DFT results

Hf interstitial in a-Ru$_{70}$Ta$_{30}$ (inserted into the largest voids, then relaxed, average over sites) was studied in r2SCAN (remark: a learned potential made the glass), where its Bader partial charge of hafnium at rest, not at the saddle point equals 1.50 e, its atomic volume of Hf at its relaxed site from Bader analysis equals 12.7 Å3, its m_Hf at the local minimum equals 0 μ_B and its shortest Hf–X distance (X = any atom), relaxed geometry equals 2.57 Å.
Within r2SCAN, a vacancy of Hf next to a vacancy of O in HfSiO4 (I41/amd) (charge 0, atom: Hf with 7 O at 1.97 to 2.22 Å, 3.7 Å from the defect) is found to have a ground-state Bader charge of Hf of 2.71 e and a change in Hf Bader charge relative to the perfect crystal of -0.03 e.
A Ca–F defect pair (CaHf–FO) in monoclinic HfO$_{2}$ (P2$_{1}$/c, monoclinic) (q = -1, 3-fold coordinated O site, host O–Hf bond lengths 2.04–2.14 Å) was studied in r2SCAN, where its Bader partial charge q on one hafnium atom lying 3.1 Å from the defect center equals 2.65 e, its Bader partial charge q on one oxygen atom lying 3.1 Å from the defect center equals -1.30 e, its Bader partial charge q on one oxygen atom lying 3.3 Å from the defect center equals -1.35 e, its Bader partial charge q on one hafnium atom lying 3.3 Å from the defect center equals 2.63 e, its average Bader charge of 2 O atoms 3.4 Å from the defect center equals -1.35 e and its Bader partial charge q on one hafnium atom lying 3.4 Å from the defect center equals 2.63 e.
Hf substituting for Ta in amorphous Ta$_{4}$N (arithmetic mean over sites) was studied in r2SCAN (remark: a learned potential made the glass), where its Bader charge on the Hf atom equals 1.11 e, its Bader atomic volume of Hf equals 14.6 Å3, its μ(Hf) equals 0 μ_B and its distance from Hf to its nearest neighbor equals 2.15 Å.
Within r2SCAN, a Hf atom (bonded to 4 O at 1.91 to 2.59 Å and 1 N at 2.03 Å; 1.9 Å from the defect's centre; 3.4 Å into the amorphous HfO2 from the electrode's outer plane) at an O vacancy (2.2 Å into the amorphous HfO2 from the electrode's outer plane) in a stack of amorphous HfO$_{2}$ capacitor with TiN(001) electrodes (remark: one small model of the interface; the stack has a lower, rebuilt form; includes a wider rearrangement of the stack; atoms move off their sites) is found to have a ground-state Bader charge of Hf of 2.58 e and a number of screening electrons drawn onto the core-hole atom in states within roughly 1 eV of the Fermi energy of 0.55.
A Hf atom (bonded to 4 N, and to N of the surface) of intact adsorbed Hf(NMe2)4 on bare β-Si3N4(10-10) (coverage 0.76 per nm²) was studied in r2SCAN on r2SCAN+rVV10 geometries (remark: at best metastable, as a reacted form is lower; a bond of the surface opens; less sure, as electrons probably drifted into a level that the hole pulls down), where its final-state Bader charge of Hf, including the core-hole charge equals 2.28 e and its screening electrons gained by the adsorbate with the core hole (Bader count, which overstates charge transfer) equals 0.21.
Within r2SCAN, a La–La defect pair (LaHf–LaZr) in ordered Hf$_{0.5}$Zr$_{0.5}$O$_{2}$ (Pc, monoclinic) (polar orthorhombic phase, Hf and Zr in alternate (001) planes, charge 0, atom: Hf with 7 O at 2.03 to 2.31 Å, 3.6 Å from the defect) is found to have a ground-state Bader charge of Hf of 2.65 e and a change in Hf Bader charge relative to the perfect crystal of -0.01 e.